GGA-PBEsol run on WTi5 (#2) (remark: without LO-TO splitting) finished: highest Γ-point phonon frequency = 241 1/cm